First-principles data

OSn in Pmn2_1 by PBE+D3(BJ) -> energy per atom referenced to the Cmc21 structure -37.30 meV per atom
Na2NiO2 in I4/mmm by GGA-PBE (remark: doubtful) -> energy per atom referenced to the Cmc21 structure 60.11 meV per atom
BiPd in Pm-3m by SCAN (remark: doubtful: it includes the strain energy of another functional's geometry) -> energy per atom referenced to the Cmc21 structure 98.12 meV per atom